First-principles data

Compound  System  Method  Remark  Electron Schottky barrier shift (positive if the effective work function rises) [eV]
Y on Hf's site in a stack of amorphous HfO2 between TiN(001) electrodes  2.4 Å from the electrode's outer plane at interface 1, at a site bonded to 1 N + 5 O, 8.6×10¹³ per cm²  GGA-PBEsol  one site in one model; another form of the defect shifts it differently; only its sign was checked against measurements  0.30